Simulation summary

Ir2RhAl3 (space group Cmmm, #65), biaxially strained by +1% in the (001) plane by MACE-MPA-0 (machine-learned potential) (remark: without LO-TO splitting) => highest-frequency Γ mode without LO–TO splitting 321 cm-1